formula & space group & method & calculated bandgap energy [eV] \\
\hline
Rb2InBr4Cl & I4mm & CAM-B3LYP & 6.54 \\